{"compound": "rhombohedral ZnInGaO4", "space_group": "R3m", "system": "vanadium at the Zn position, ordered model, charge +1, 2 unpaired electrons, no free-carrier scattering, averaged over directions", "method": "HSE06 (partly with r2SCAN force constants) + T-matrix and Boltzmann transport", "remark": "the same calculation in r2SCAN missed its lab check on dopants that give free carriers; the defect's scattering is probably a little low; leaves out scattering by the defect's spin or reorientation; the real, disordered material conducts heat much less well", "lattice thermal conductivity κ_L (300 K, 1e17 defects/cm³) [W/(m·K)]": 24.6, "k_L (300 K, defect conc. 1e18 cm⁻³) [W/(m·K)]": 24.6, "phononic thermal conductivity at room temperature with 1 × 10¹⁹ defects per cubic centimetre [W/(m·K)]": 24.5, "lattice thermal conductivity (LTC) with 1 × 10^20 defects/cm^3 at room temperature [W/(m·K)]": 23.4, "lattice thermal conductivity at room temperature for a defect concentration of 1 × 10²¹ cm⁻³ [W/(m·K)]": 18.5}
{"compound": "3C-SiC", "space_group": "F-43m", "system": "Ti at the C position (Ti_C), charge +1, 1 unpaired electron, Ti relaxed off the site, like an interstitial beside a vacancy, no free-carrier scattering, 1e20 defects/cm³", "method": "PBEsol (partly with r2SCAN force constants) + T-matrix and Boltzmann transport", "remark": "the same calculation in r2SCAN missed its lab check on dopants that give free carriers; leaves out scattering by the defect's spin or reorientation; may not be converged in the phonon mesh; from a small supercell, whose images affect the defect strongly; sensitive to a small gap between the defect's levels", "κ_L (300 K, defect mass perturbation only) [W/(m·K)]": 285}
{"compound": "baddeleyite-type HfO2", "system": "Cr at the Hf position (Cr_Hf), charge -1, 3 unpaired electrons, no free-carrier scattering, 1e20 defects/cm³, averaged over directions", "method": "PBEsol (partly with r2SCAN force constants) + T-matrix and Boltzmann transport", "remark": "the same calculation in r2SCAN missed its lab check on dopants that give free carriers; leaves out scattering by the defect's spin or reorientation; the host's anharmonic force constants fit less well than usual", "κ_L (300 K, defect mass perturbation only) [W/(m·K)]": 12.4}
{"compound": "beta-Si3N4", "system": "Al at the Si position (Al_Si), neutral, 1 unpaired electron, 1e20 defects/cm³, averaged over directions", "method": "HSE06 (partly with r2SCAN force constants) + T-matrix and Boltzmann transport", "remark": "the same calculation in r2SCAN missed its lab check; leaves out scattering by the defect's spin or reorientation; this method makes the pure crystal's conductivity far too high", "k_L (T = 300 K, boundary scattering length 20 nm) [W/(m·K)]": 19.6, "k_L (T = 300 K, boundary scattering length 100 nm) [W/(m·K)]": 41.8, "k_L (T = 300 K, boundary scattering length 1000 nm) [W/(m·K)]": 80.1}
{"compound": "AlN", "system": "W at the Al position (W_Al), charge +2, 1 unpaired electron, no free-carrier scattering, 1e20 defects/cm³, averaged over directions", "method": "HSE06 (partly with r2SCAN force constants) + T-matrix and Boltzmann transport", "remark": "the same calculation in r2SCAN missed its lab check on dopants that give free carriers; the defect's scattering is probably a little low; leaves out scattering by the defect's spin or reorientation; from a small supercell, whose images affect the defect strongly; the force constants are rough", "κ_L (300 K, defect IFC perturbation only) [W/(m·K)]": 150}
{"compound": "alpha-Ga2O3", "space_group": "R-3c", "system": "Mg at the Ga position (Mg_Ga), charge +1, no free-carrier scattering, averaged over directions", "method": "r2SCAN + T-matrix and Boltzmann transport", "remark": "this method missed its lab check on dopants that give free carriers; the defect's scattering is probably a little low", "lattice thermal conductivity κ_L (300 K, 1e17 defects/cm³) [W/(m·K)]": 16.3, "k_L (300 K, defect conc. 1e18 cm⁻³) [W/(m·K)]": 16.3, "phononic thermal conductivity at room temperature with 1 × 10¹⁹ defects per cubic centimetre [W/(m·K)]": 16.1, "lattice thermal conductivity (LTC) with 1 × 10^20 defects/cm^3 at room temperature [W/(m·K)]": 14.1, "lattice thermal conductivity at room temperature for a defect concentration of 1 × 10²¹ cm⁻³ [W/(m·K)]": 8.13}
{"compound": "ZnTe", "system": "N at the Te position (N_Te), charge -1, no free-carrier scattering, 1e20 defects/cm³", "method": "PBEsol (partly with r2SCAN force constants) + T-matrix and Boltzmann transport", "remark": "the same calculation in r2SCAN missed its lab check on dopants that give free carriers", "κ_L (300 K, defect mass perturbation only) [W/(m·K)]": 17.1}
{"compound": "diamond (C)", "system": "substitutional Ir atom (Ir_C), charge -1, no free-carrier scattering, 1e20 defects/cm³", "method": "HSE06 (partly with r2SCAN force constants) + T-matrix and Boltzmann transport", "remark": "the same calculation in r2SCAN missed its lab check on dopants that give free carriers; from a small supercell, whose images affect the defect strongly; the force constants are rough", "k_L (T = 300 K, boundary scattering length 20 nm) [W/(m·K)]": 61.2, "k_L (T = 300 K, boundary scattering length 100 nm) [W/(m·K)]": 154, "k_L (T = 300 K, boundary scattering length 1000 nm) [W/(m·K)]": 258}
{"compound": "wurtzite GaN", "space_group": "P63mc", "system": "Re on Ga's site, charge +2, 2 unpaired electrons, no free-carrier scattering, 1e20 defects/cm³, averaged over directions", "method": "HSE06 (partly with r2SCAN force constants) + T-matrix and Boltzmann transport", "remark": "the same calculation in r2SCAN missed its lab check on dopants that give free carriers; leaves out scattering by the defect's spin or reorientation; from a small supercell, whose images affect the defect strongly", "κ_L (300 K, defect mass perturbation only) [W/(m·K)]": 115}